{"formula": "Fe4 Mn1 Ni1", "sg": "P-1", "xc": "DFT-PBEsol", "remark": "doubtful", "near-Fermi-level density of states (DOS, window half-width ≈ 0.4 eV) [states/eV per atom]": 1.303, "largest single-site spin moment (m_max) [μ_B]": 1.995}